Formula	Symmetry	System	Method	Remark	Result	measured
α-tetrathiafulvalene (C6H4S4)	P2_1/c, monoclinic	-	rVV10	doubtful	effective mass of electrons 1.47 m0	-
O6Sb2Sn	C2/c, monoclinic	under biaxial strain of -1.6% in the (001) plane	PBEsol	-	E_strained − E_unstrained 4.954 meV atom⁻¹; mean in-plane stress σ_∥ (positive = tensile) -3.643 GPa	-
C7H8Se	P2_1, monoclinic	at p = 0.5 GPa	rVV10	-	lowest Γ-point phonon frequency excluding acoustic modes (imaginary reported as negative) 35.26 1/cm	-
AsGa3In3P5	P3m1, trigonal	-	PBEsol	-	effective mass of electrons 0.06 m0	-
HfMoPdTi	P4mm, tetragonal	-	optB88-vdW	-	volume per atom 17 A^3/atom	-
O8SnW2	P-3m1, trigonal	-	rev-vdW-DF2	-	volume per atom 16 A^3/atom	-
SnTe4Zr	Cmc2_1, orthorhombic	under uniaxial strain of +0.75% in the [010] direction	HSE06+D3	-	calculated lowest direct bandgap 0.820 eV	-
AsGaSiSr2	P2_1/m, monoclinic	-	PET-OMat-S (machine-learned potential)	without LO-TO splitting	maximum zone-center phonon frequency (no LO-TO splitting) 271 1/cm	-
AgCu2O4	Imma, orthorhombic	under biaxial strain of -0.5% in the (010) plane	PBEsol	-	N(E) within ~0.4 eV of E_F 0.465 states/eV per atom; E_strained − E_unstrained 0.398 meV atom⁻¹; mean in-plane stress σ_∥ (positive = tensile) -0.654 GPa	-
C16H11BrO	P2_1/c, monoclinic	at p = 0.5 GPa	r²SCAN+D3(BJ)	-	m_h* (harmonic average over directions) 3.972 m0	-
S6SnTaZr	Cm, monoclinic	+1% biaxial (001) strain at constant perpendicular cell length	LDA	-	N(E) within ~0.2 eV of E_F 0.286 states/eV per atom	-
AsSb	C2/m, monoclinic	-	LDA	-	N(E) within ~0.2 eV of E_F 0.081 states/eV per atom	-
Hf2ZrO	Cc	+0.5% biaxial strain in the (001) plane	v2-sregTM	-	N(E) within ~0.2 eV of E_F 0.337 states/eV per atom	-
B8 beryllium selenide	-	-	HSE06	-	calculated lowest direct bandgap 3.297 eV; m_h* (harmonic average over directions) 0.373 m0	BeSe (zincblende, F-43m): smallest direct gap = 5.5 eV (direct gap at zone centre)
ordered BeBr1.5I0.5	Cm, monoclinic	-	r²SCAN+D3(BJ)	-	effective mass of electrons 0.56 m0	-
LiYCu4	F-43m	-	PBEsol	-	N(E) within ~0.2 eV of E_F 0.625 states/eV per atom; Hill-averaged shear modulus G_H 30.75 GPa; VRH Young's modulus 83.39 GPa; single-crystal elastic constant C11 136.5 GPa; single-crystal elastic constant C12 76.56 GPa; single-crystal elastic constant C44 31.26 GPa	-
CdPbTe2	P4/mmm, tetragonal	-	r²SCAN	-	N(E) within ~0.2 eV of E_F 0.221 states/eV per atom; ⟨v_F⟩ 4.792 10⁵ m/s; Hill-averaged shear modulus G_H 23.08 GPa; VRH Young's modulus 59.24 GPa; single-crystal elastic constant C11 75.89 GPa; single-crystal elastic constant C12 42.43 GPa	-
In4MnPd5	P4/mmm	on the lattice of Mg4MnPd5	r²SCAN	doubtful: two programs disagree under PBEsol	net magnetic moment μ 0.4 μ_B/atom	-
AgInSe2	Fd-3m	-	MS1	doubtful: it includes the strain energy of another functional's geometry	E_form -0.3 eV atom⁻¹	AgInSe2 (I-42d): formation enthalpy = -241.8 kJ/mol
HfInPd2	P4/mmm, tetragonal	ε = +1.5% along [100], all other strain components zero	LDA	-	calculated energy band gap 0.0 eV	unstrained HfInPd2 (Heusler, Fm-3m): band gap = 0 eV (a metal, no gap)
BaMoO6P	P312, trigonal	-	PBE0	-	net magnetic moment μ 0.1 μ_B/atom	-
Cd2HgMg3Te6	Cm, monoclinic	under uniaxial strain of -1.5% in the [100] direction	PET-MAD-S 1.6 (machine-learned potential)	-	volume per atom 34 A^3/atom	-
Fe3MnNi12	P4/mmm, tetragonal	-	r²SCAN	-	volume per atom 11 A^3/atom	-
AgAlF6	R-3, rhombohedral	ε = -3% along [0001], all other strain components zero	PBEsol	-	E_strained − E_unstrained 4.556 meV atom⁻¹; σ (uniaxial, tension positive) -2.934 GPa	-
P4Tb3Zr	Cmmm, orthorhombic	-	PET-OMat-S (machine-learned potential)	without LO-TO splitting	maximum zone-center phonon frequency (no LO-TO splitting) 330 1/cm	-
GeSiO4	Fdd2	+3% uniaxial strain along [001]	SevenNet-l3i5+D3(BJ) (machine-learned potential)	-	E_strained − E_unstrained 2.746 meV atom⁻¹; σ (uniaxial, tension positive) 2.031 GPa	-
MgHg2Hf3Ti3Ag3	Cmm2	+1% uniaxial strain along [010], other dimensions held	r²SCAN	-	N(E) within ~0.4 eV of E_F 0.567 states/eV per atom; E_strained − E_unstrained 0.738 meV atom⁻¹; σ (uniaxial, tension positive) 1.320 GPa	-
gamma-InSe	R3m	+2% uniaxial strain along [1-100]	PET-OMAD-S+D3(BJ) (machine-learned potential)	-	E_strained − E_unstrained 1.705 meV atom⁻¹; σ (uniaxial, tension positive) 1.015 GPa	-
BiH3	Ama2, orthorhombic	-	rev-vdW-DF2	-	incompressibility 6 GPa	-
CdHg6PbSe8	Pm, monoclinic	-	revTPSS	-	volume per atom 31 A^3/atom	-
Co6NbTi5	Cmmm, orthorhombic	-	r²SCAN	-	N(E) within ~0.4 eV of E_F 0.661 states/eV per atom; spin polarization around the Fermi energy 66.99 %; largest on-site spin moment 1.454 Bohr magnetons	-
As2KMg4P	P4/mmm, tetragonal	at p = 2 GPa	LDA	-	effective mass of electrons 0.36 m0	-